Calculated properties

1. Zr5Al3N [P63/mcm], Ga substituting for Al, 1 in 12: PET-OMat-S (machine-learned potential) substitution energy -0.4 eV
2. wattersite CrHg$_5$O$_6$: TASK calculated widest band gap in the vicinity of the Fermi level 1.686 eV, calculated HOMO-LUMO gap 1.686 eV
3. Ir5 Sc4 Y1 (101) [P4/mmm], 9.5 Å film: r2SCAN+rVV10 surface energy σ 2.6 J/m2
4. Hf2 S1 Se3, substitutional arsenic on the sulfur site in a sheet, 12.5% As: r2SCAN (remark: doubtful) vacuum work function 6.1 eV
5. Mg1 Sc4 Y5 [P4/mmm]: PBEsol density of states within about 0.4 eV of the Fermi energy 1.542 states/eV per atom
6. Al1 O6 Sc2 V1 [R3]: PBEsol+U maximum site-projected spin moment 1.478 Bohr magnetons
7. Fe4As3PSe4 [P1]: r2SCAN ΔH$_f$ -0.2 eV per atom
8. Nb1 Ni1 Ta1 (100) [Fddd], 3.8 Å film: MACE-MPA-0 (machine-learned potential) surface energy σ 2.3 J/m2